Computed values

DFT (r2SCAN) run on Au6CdSb (Pmm2) finished: formation energy = -0.03 eV/atom
DFT-PBEsol run on Zn2InSb2 (I4/mmm), +2.4% biaxial strain in the (110) plane finished: volume = 24.2 Å³/atom
DFT (r2SCAN) run on tetragonal La₂CuAu₃Sn₄ (P-4m2), ε_biax = +1.6% in the (110) plane finished: density of states within about 0.2 eV of the Fermi level = 0.382 states/eV per atom, energy relative to the unstrained cell = 4.711 meV/atom, mean in-plane stress, positive in tension = 1.992 GPa
DFT (r2SCAN) run on orthorhombic ordered InP₀.₆Sb₀.₄ (Imm2), ε_biax = +4.5% in the (001) plane finished: volume = 30.2 Å³/atom
HSEsol run on orthorhombic AuCu₄In (Cmmm), in the AuAg₄In lattice finished: density of states within about 0.2 eV of the Fermi level = 0.250 states/eV per atom
DFT-PBEsol run on Cs2InBiI6 (Fm-3m), -1.5% biaxial strain in the (111) plane (remark: doubtful: the gap is so narrow that the bands may be crossed or inverted) finished: theoretical smallest direct gap = 0.027 eV
DFT (r2SCAN) run on weberite-type Gd₃NbO₇ (C222₁), +1.5% shear, axes [010] and [100] finished: theoretical band gap = 2.98 eV
DFT (r2SCAN) run on cubic Ba₂IrCrO₆ (Fm-3m) finished: largest spin moment on one atom = 2.640 μB
MS1 run on triclinic C₈H₁₀N₂Se₆ (P1) (remark: doubtful: the gap is so narrow that the bands may be inverted) finished: hole mass (harmonic mean over directions) = 2.641 m_e
DFT-PBEsol run on La2Mo2C3 (C2/m), +3% biaxial strain in the (100) plane, other dimensions held finished: energy relative to the unstrained cell = 22.36 meV/atom, mean in-plane stress, positive in tension = 7.065 GPa
SCAN run on FeSe4 (C2/m), on the lattice of RuSe4 finished: theoretical band gap = 0.00 eV
PET-OMat-S (machine-learned potential) run on orthorhombic ordered EuMg₀.₅Zn₀.₅Al₃ (C222), ε_biax = -1.5% in the (100) plane finished: energy relative to the unstrained cell = 3.829 meV/atom, mean in-plane stress, positive in tension = -1.913 GPa